DFT results

crystal  space group  system  method  net magnetization [Bohr magnetons per atom]
MnFe5Cd4  No. 123  in the unit cell of MnFe5Ga4  HSE06 hybrid DFT  1.52
Co3Rh3Pt2  No. 25  in the unit cell of Fe3Co3Pt2  r2SCAN meta-GGA  1.15
MnNi2As  No. 123  (001) plane strained biaxially by -2.4%  r2SCAN meta-GGA  0.04
Ti2NbVO8  No. 10  -  rMS-RPBEl  0.16